[r2SCAN] TmRhGa (space group Pnma), (210) surface: r2SCAN molecular adsorption energy of CH4 = -0.26 eV
[the study of adsorption in BEEF-vdW (on RPBE's structures)] GeNi4Si3(011) slab (space group No. 6), slab: large: standard deviation of the chlorine adsorption energy over the BEEF-vdW ensemble = 0.12 eV, BEEF-vdW ensemble standard deviation of the OH adsorption energy = 0.15 eV, Bayesian error estimate (BEEF-vdW) for the difference in chlorine and OH adsorption energies = 0.06 eV
[r2SCAN+D4] Hg3Ra5Sb (space group No. 139): atomic volume = 42.2 Å^3/atom
[PBEsol] Hf9N16Si8 (space group No. 12): mass per unit volume = 8.36 g/cm3, formation energy ΔEcp relative to the most competing phases = 148 meV/atom, DOS(EF) = 0.18 per eV per atom